Calculated properties

- Ge diffusion along the coincidence-site-lattice interface between Rh(111) and O-terminated α-quartz SiO₂(0001), matched at 13:4 surface cells, rotated by 13.9°, SiO2 strained by -1.5% and -1.5%: DFT-PBEsol (remark: the same calculation in r2SCAN missed its lab check; an idealized interface; metastable, as the host can rebuild around the defect) migration barrier of the Ge interstitial or interstitialcy (along [-101]) 1.36 eV, migration barrier of the Ge interstitial or interstitialcy (along [1-21]) 1.36 eV